amorphous HfO<sub>2</sub> with 6.7×10¹⁴ OH/cm², HfCl4 adsorbed on a full inhibitor layer of pinacolborane (bound by HBpin + H* → BC6H12O2* + H2; 3.3 per nm²), less one molecule per cell,, 1.19 nm² surface unit cell by ωB97M-V//r2SCAN+rVV10 (remark: not checked against measurements; it binds more strongly between the inhibitors; one patch of a glass that a learned potential made) => ΔE<sub>ads</sub> for the molecularly adsorbed state (negative = stable) -0.66 eV
clean (100)-oriented TiN surface, reaction Mo(cht)(CO)3 → Mo(cht)(CO)2* + CO* (Mo(cht)(CO)3 = tricarbonyl(cycloheptatriene)molybdenum) at a full inhibitor layer of acetylacetone (enol) (bound by Hacac → C5H7O2* + ½ H2; 3.4 per nm²), surface cell area 1.78 nm², p = 10 Pa by transition-state theory on r2SCAN+rVV10 (remark: not checked against measurements; from a constrained structure, not a true saddle; with estimated vibrations) => base-10 logarithm of the reactive sticking coefficient, 250 °C -42.1
amorphous SiO<sub>2</sub> dried to 1.4 free OH per nm², with strained Si atoms exposed, reaction HfCl4 → HfCl3* + Cl*, surface cell area 1.45 nm², p = 10 Pa by transition-state theory on ωB97M-V//r2SCAN+rVV10 (remark: r2SCAN+rVV10 missed its lab check on sticking probabilities; one patch of a glass that a learned potential made; other bonds change too; the slab has a lower form; with estimated vibrations) => decadic logarithm of the rate coefficient in s⁻¹ for reaction out of the adsorbed state at 250 °C 3.4